First-principles data

[HSE06] cubic Hg4 Po3 Te1 in #221: calculated energy band gap = 0.00 eV
[HSE06] monoclinic Al3 As8 In5 in #6, neutral arsenic vacancy defect (site 8 of 8), 32 atoms per supercell, pure elements as reference (remark: doubtful: it includes the strain energy of another functional's geometry): formation energy = 3.31 eV
[PET-MAD-S 1.6 (machine-learned potential)] trigonal Au1 Cu1 In2 Sn4 in #156, neutral indium on the tin site (next to 3 Cu), 32 atoms per supercell, pure elements as reference: formation energy = -0.19 eV
[PBEsol] La2MnPd3Sb4 in C222 (remark: not the ground state): electronic density of states near the Fermi level (within about 0.4 eV) = 0.560 states/eV per atom, spin polarization ratio near the Fermi energy = -29.22 %, highest spin moment of any atom = 3.532 μB
[HISS] Ag2 Ba4 N1, (010)-oriented slab, around 12 Å in thickness, indices relative to the ordered structure's axes: work function φ = 2.13 eV
[LDA] rhombohedral C3 Ge7 Si6 in #160, germanium-site arsenic (site 1 of 7), 4.76% As-doped: electronic density of states near the Fermi level (within about 0.4 eV) = 0.163 states/eV per atom
[r²SCAN] tetragonal Co1 Cu1 Mn2 Se4 in #111: magnetic moment = 1.25 μ_B/atom
[PBEsol] Ni2 Sn1 Y2, (100)-oriented slab, thickness ≈ 7 Å, indices referred to the ordered cell, Cu substituted for the outermost Ni: electronic density of states near the Fermi level (within about 0.2 eV) = 0.617 states/eV per atom
[r²SCAN+D3(BJ)-ATM] tetragonal Fr4 O5 Te1 in #79, tellurium-site vanadium, substituted fraction x = 1/4 (remark: doubtful: the cell's symmetry or starting geometry may have kept it from a lower structure): highest spin moment of any atom = 0.263 μB
[SevenNet-l3i5 (machine-learned potential)] BaNiGa3 in I4mm: GH = 20.74 GPa, VRH Young's modulus = 55.29 GPa, stiffness matrix element C11 = 78.93 GPa, stiffness matrix element C12 = 33.05 GPa, stiffness matrix element C13 = 46.90 GPa, stiffness matrix element C33 = 92.07 GPa
[r²SCAN+D4] trigonal Au3 In4 Sb2 in #156, neutral indium interstitial, 36 atoms per supercell: electronic density of states near the Fermi level (within about 0.4 eV) = 0.315 states/eV per atom
[TASK] akimotoite (MgSiO3) in R-3, Zn substituting for Mg, 1 in 8: calculated largest energy gap near the Fermi level = 7.925 eV, calculated gap between the highest occupied and lowest unoccupied levels = 7.925 eV [lab value: undoped MgSiO3 (enstatite, Pbca): band gap = 8.8 eV (300 K, normal-incidence specular reflectance)]